Computed values

Compound & Symmetry & Method & Result \\
\hline
RbCoUN₃ & P2₁/m & DFT-r2SCAN & formation energy -0.77 eV/atom \\
Li₄Mn₃O₇ & P1̄ & DFT-HSE06 & calculated least direct gap 2.93 eV \\
perovskite rubidium copper trifluoride & I4/mcm & DFT-r2SCAN & bulk modulus 51 GPa \\
CsTl₂HgCl₅ & I4/mcm & r2SCAN+rVV10 & mean Bader basin volume (Cs) 35.5 Å³; mean Bader basin volume (Tl) 29.2 Å³; mean Bader basin volume (Hg) 23.5 Å³; mean Bader basin volume (Cl) 30.3 Å³ \\
Rb2BiPuS4 & P2/m & r2SCAN+rVV10 & formation energy -1.45 eV/atom \\
NaSeO₂ & P2/c & r2SCAN+rVV10 & mean Bader charge (Na) 0.89 e; mean Bader charge (Se) 1.44 e; mean Bader charge (O) -1.16 e \\
Mn3OF5 & Cm & r2SCAN+U & other spins edge below the valence band top 1.08 eV; other spins edge above the conduction band bottom 2.78 eV \\
CH₁₀AlFN₂O₆P₂ & Cmcm & r2SCAN+rVV10 shifted to the HSE06 gap & refractive index at 589 nm (along a) 1.57; refractive index at 589 nm (along b) 1.54; refractive index at 589 nm (along c) 1.54 \\
Ba2IrPd3Sb4 & P-4m2 & DFT-r2SCAN & reflectance (450 nm) 35 %; reflectance (550 nm) 40 %; reflectance (633 nm) 47 %; reflectance (650 nm) 48 % \\
V₃MoFe₂ & P4/mmm & DFT-r2SCAN & states at the Fermi level per eV per atom of its element (V 3d) 0.82; states at the Fermi level per eV per atom of its element (Mo 4d) 0.33; states at the Fermi level per eV per atom of its element (Fe 3d) 0.45 \\
Sc₂MnIr₃Si₄ & P4̄m2 & DFT-r2SCAN & plasma frequency 3.00 eV; rms Fermi velocity 3.20 ×10⁵ m/s; resistivity times mean free path 19.1 ×10⁻¹⁶ Ω m²; lowest plasma frequency 1.92 eV; highest plasma frequency 3.42 eV; resistivity times mean free path along best axis 15.1 ×10⁻¹⁶ Ω m² \\
Fe₃CoRh₂ & Cmmm & DFT-r2SCAN & formation energy -0.21 eV/atom \\